S at the Σ9 (111)/(-1-15)[1-10] asymmetric tilt grain boundary in fcc Cu, substituting for Cu 1.5 Å from the boundary plane, one solute atom per 1.00 nm² | r²SCAN (remark: this method missed its lab check) | segregation energy from a substitutional site in bulk Cu (negative if bound) -0.44 eV